Computed values

Task: estimate the DD-PBE0 on HSE06 geometries result for a vacancy of O next to a vacancy of Si in ZrSiO4 in I41/amd (charge -3, spin 1/2, about Cs symmetry, nucleus: Zr with 7 O at 2.14 to 2.30 Å, with the most spin) (remark: hardly checked against measurements for such a metal; the orbital term is left out, and may be large; the isotropic part lacks core polarization).
Answer: anisotropic component (A∥ − A_iso)/2 of the ⁹¹Zr hyperfine tensor -20.3 MHz